Task: estimate the PBEsol result for SbNbO4 in Pna21.
Answer: lowest optical phonon at the zone centre (negative if imaginary) 46.57 cm⁻¹, mean electronic relative permittivity 6.373 and long-wavelength refractive index (mean over directions) 2.524
In the lab, it shows a refractive index of 2.4588 (stibiocolumbite, at 589 nm, greatest principal value, natural mineral, may contain Ta).